Simulation summary

K<sub>4</sub>CdAs<sub>2</sub> (R-3m) | PET-OMAD-S+D3(BJ) (machine-learned potential) | c<sub>44</sub> 4.05 GPa | Poisson's ratio (Voigt–Reuss–Hill average) 0.321 | aggregate compressional wave velocity V<sub>P</sub> 3.102 km s⁻¹ | polycrystalline transverse sound velocity 1.591 km s⁻¹ | elastic Debye temperature θ<sub>D</sub> 162.4 K
TlSiP (R3m) | PET-OMat-S (machine-learned potential) | c<sub>44</sub> 27.27 GPa | Poisson's ratio (Voigt–Reuss–Hill average) 0.272 | aggregate compressional wave velocity V<sub>P</sub> 4.041 km s⁻¹ | polycrystalline transverse sound velocity 2.262 km s⁻¹ | elastic Debye temperature θ<sub>D</sub> 254.9 K
Sc<sub>5</sub>Co<sub>4</sub>In (P4/mmm) | DFT (LDA) (remark: doubtful) | c<sub>44</sub> 54.40 GPa | Poisson's ratio (Voigt–Reuss–Hill average) 0.306 | aggregate compressional wave velocity V<sub>P</sub> 5.523 km s⁻¹ | polycrystalline transverse sound velocity 2.920 km s⁻¹ | elastic Debye temperature θ<sub>D</sub> 390.7 K
GaAl<sub>4</sub>BP<sub>6</sub> (P3m1), lattice fixed to that of GaAl<sub>4</sub>BAs<sub>6</sub> | PET-OMAD-S (machine-learned potential) | c<sub>44</sub> 39.82 GPa | Poisson's ratio (Voigt–Reuss–Hill average) 0.180 | aggregate compressional wave velocity V<sub>P</sub> 6.568 km s⁻¹ | polycrystalline transverse sound velocity 4.101 km s⁻¹ | elastic Debye temperature θ<sub>D</sub> 485.2 K